1. SnCd3Se4 (space group I-42m, #121): PBEsol electron effective mass 0.30 electron masses
2. RaMgPH (space group P3m1, #156): HSE06 electron effective mass 0.34 electron masses
3. CdSbAsO5 (space group P-1, #2): LAK electron effective mass 1.03 electron masses
4. ScSe2 (space group P-1, #2), nanosheet, 1L: HISS+SOC electron effective mass 0.82 electron masses
5. Ag2HgSiSTe3 (space group Cm): PBEsol electron effective mass 0.09 electron masses
6. lead(II) oxide (space group P63mc, #186), nanosheet, 1L: HSE06 electron effective mass 0.55 electron masses
7. Mg6SeS5 (space group Pm): PBEsol electron effective mass 0.24 electron masses
8. CdAt2 (space group R-3m, #166): TASK (remark: doubtful) electron effective mass 0.20 electron masses